Simulation summary

Compound, Space group, Case, Method, Remark, Result
Pb4SO7, "R3, rhombohedral", -, SevenNet-0 (machine-learned potential), -, ω_max(Γ) of the simulation cell 509.8 cm-1
Ga4AlBN4Bi2, "Cm, monoclinic", -, optB88-vdW, -, average DOS within approximately ±0.4 eV of the Fermi level 0.239 states/eV per atom
barium zincate, "Pna21, orthorhombic", "(110) facet, d_slab = 9.6 Å", DFT-r2SCAN, -, valence band maximum below the vacuum level 2.81 eV
Hf2TiInN, "P4/mmm, tetragonal", "neutral oxygen interstitial (O_{i}), 30-atom cell, chemical potentials of the pure elements", TM, doubtful: it includes the strain energy of another functional's geometry, E_form -3.54 eV
Ba2SrSb2, P-3m1, "Sn substituting for Sb, 1 in 12", DFT-HSE06, doubtful: it includes the strain energy of another functional's geometry, substitutional energy 1.90 eV
La2Zr2GeO9, "C2/m, monoclinic", -, DFT-PBEsol, -, calculated maximum gap around the Fermi energy 3.821 eV; calculated E_LUMO − E_HOMO 3.821 eV
Mn3Ge, "P63/mmc, hexagonal", "substitutional beryllium impurity at the germanium site (Be_{Ge}), 16.7% Be substitution", DFT-PBEsol, -, average DOS within approximately ±0.4 eV of the Fermi level 1.246 states/eV per atom; spin polarisation in the vicinity of the Fermi level 39.50 %; net spin magnetic moment per cell 22.23 μ_B; largest atomic spin magnetic moment 1.579 μ_B
MgHf2In3, "Cmmm, orthorhombic", "(100) facet, d_slab = 4.2 Å", PET-OMAD-S (machine-learned potential), -, specific surface energy 1.41 J/m2